Computed values

1. SiH3I surface species on C54-TiSi2(131) with Si and Ti in the outermost layer (axis lengths a < b < c): rev-vdW-DF2 (remark: some starts fell apart, so it may be short-lived) nearest surface Ti distance from adsorbate Si 2.57 angstrom, nearest surface Ti distance from adsorbate H 1.85 angstrom, nearest surface Ti distance from adsorbate I 2.70 angstrom, d_max(Si-H) within the adsorbate 1.66 angstrom, intramolecular Si–I bond length of the adsorbed species 2.93 angstrom